At the r2SCAN level, rhombohedral intermetallic MgZr2Rh4Zn (R-3m) shows a mean imaginary dielectric constant ε₂ due to interband transitions at wavelengths of 800 to 2500 nm of 50.
According to r2SCAN, HfZrZn3 (Cmcm) has a mean imaginary dielectric constant ε₂ due to interband transitions at wavelengths of 800 to 2500 nm of 29.
At the r2SCAN level, monoclinic silver gold indium antimonide (AgAu7In2Sb2) (C2/m) shows a mean imaginary dielectric constant ε₂ due to interband transitions at wavelengths of 800 to 2500 nm of 63.
At the r2SCAN level, hexagonal intermetallic ZrNiAuAl (P-6m2) shows a mean imaginary dielectric constant ε₂ due to interband transitions at wavelengths of 800 to 2500 nm of 23.
According to r2SCAN, orthorhombic yttrium ruthenium germanide (Y3Ru2Ge3) (Cmcm) has a mean imaginary dielectric constant ε₂ due to interband transitions at wavelengths of 800 to 2500 nm of 26.
At the r2SCAN level, orthorhombic intermetallic LaNi4Sn6 (Fmm2) shows a mean imaginary dielectric constant ε₂ due to interband transitions at wavelengths of 800 to 2500 nm of 44.
According to r2SCAN, trigonal zirconium gallium carbide (Zr10Ga6C) (P-31m) has a mean imaginary dielectric constant ε₂ due to interband transitions at wavelengths of 800 to 2500 nm of 34.
According to r2SCAN, tetragonal lanthanum rhodium copper silicide (LaRhCuSi2) (I-4m2) has a mean imaginary dielectric constant ε₂ due to interband transitions at wavelengths of 800 to 2500 nm of 31.
At the r2SCAN+rVV10 level, monoclinic Nb2PtSe4S2 (C2/m) shows a mean imaginary dielectric constant ε₂ due to interband transitions at wavelengths of 800 to 2500 nm of 4.3.
At the r2SCAN level, tetragonal intermetallic NbRu2Pt (P4/mmm) shows a mean imaginary dielectric constant ε₂ due to interband transitions at wavelengths of 800 to 2500 nm of 40.
According to r2SCAN, monoclinic palladium platinum boride (PdPt4B) (C2/c) has a mean imaginary dielectric constant ε₂ due to interband transitions at wavelengths of 800 to 2500 nm of 52.
At the r2SCAN level, tetragonal yttrium iron silicide (YFeSi3) (I4mm) shows a mean imaginary dielectric constant ε₂ due to interband transitions at wavelengths of 800 to 2500 nm of 27.
According to r2SCAN, tetragonal intermetallic MgFeRh4Ga2 (P4/mmm) has a mean imaginary dielectric constant ε₂ due to interband transitions at wavelengths of 800 to 2500 nm of 25.
According to r2SCAN, tetragonal intermetallic MgAu3Zn2 (P4/mmm) has a mean imaginary dielectric constant ε₂ due to interband transitions at wavelengths of 800 to 2500 nm of 30.
At the r2SCAN level, tetragonal intermetallic Ti2MoNi9 (P4/mmm) shows a mean imaginary dielectric constant ε₂ due to interband transitions at wavelengths of 800 to 2500 nm of 38.
At the r2SCAN level, monoclinic intermetallic PdPt8Al2 (C2/m) shows a mean imaginary dielectric constant ε₂ due to interband transitions at wavelengths of 800 to 2500 nm of 71.
At the r2SCAN level, CuSnAs2 (Pmn21) shows a mean imaginary dielectric constant ε₂ due to interband transitions at wavelengths of 800 to 2500 nm of 16.
According to r2SCAN, orthorhombic lutetium cobalt iridium boride (LuCoIr2B2) (Cmmm) has a mean imaginary dielectric constant ε₂ due to interband transitions at wavelengths of 800 to 2500 nm of 32.
At the r2SCAN level, Hf2NiCu3In2 (P3m1) shows a mean imaginary dielectric constant ε₂ due to interband transitions at wavelengths of 800 to 2500 nm of 27.
At the r2SCAN level, tetragonal intermetallic SrPdAu4In (I-4m2) shows a mean imaginary dielectric constant ε₂ due to interband transitions at wavelengths of 800 to 2500 nm of 37.
According to r2SCAN, trigonal manganese iron silicide (MnFeSi) (P3m1) has a mean imaginary dielectric constant ε₂ due to interband transitions at wavelengths of 800 to 2500 nm of 27.
According to r2SCAN, Y6Si5 (Ibam) has a mean imaginary dielectric constant ε₂ due to interband transitions at wavelengths of 800 to 2500 nm of 23.
At the r2SCAN level, AuSi2As4 (I-42m) shows a mean imaginary dielectric constant ε₂ due to interband transitions at wavelengths of 800 to 2500 nm of 11.
According to r2SCAN, Ba2AgAu6Sn (C2/m) has a mean imaginary dielectric constant ε₂ due to interband transitions at wavelengths of 800 to 2500 nm of 39.
According to r2SCAN, orthorhombic thulium platinum silicide (TmPt2Si) (Pnma) has a mean imaginary dielectric constant ε₂ due to interband transitions at wavelengths of 800 to 2500 nm of 23.
At the r2SCAN level, Sc2Ni12Si7 (P-3) shows a mean imaginary dielectric constant ε₂ due to interband transitions at wavelengths of 800 to 2500 nm of 45.
At the r2SCAN level, hexagonal barium lanthanum platinum boride (BaLaPt8B2) (P6/mmm) shows a mean imaginary dielectric constant ε₂ due to interband transitions at wavelengths of 800 to 2500 nm of 37.
At the r2SCAN level, tetragonal yttrium chromium silicide (YCr2Si2) (I4/mmm) shows a mean imaginary dielectric constant ε₂ due to interband transitions at wavelengths of 800 to 2500 nm of 19.
According to r2SCAN, trigonal zirconium titanium carbide (ZrTi3C2) (P-3m1) has a mean imaginary dielectric constant ε₂ due to interband transitions at wavelengths of 800 to 2500 nm of 28.
At the r2SCAN level, tetragonal Sc5CS4 (I4/m) shows a mean imaginary dielectric constant ε₂ due to interband transitions at wavelengths of 800 to 2500 nm of 6.3.
At the r2SCAN level, tetragonal hafnium copper silicide (Hf4CuSi) (P4/mcc) shows a mean imaginary dielectric constant ε₂ due to interband transitions at wavelengths of 800 to 2500 nm of 41.
At the r2SCAN level, tetragonal gadolinium iron silicide (GdFeSi) (P4/nmm) shows a mean imaginary dielectric constant ε₂ due to interband transitions at wavelengths of 800 to 2500 nm of 25.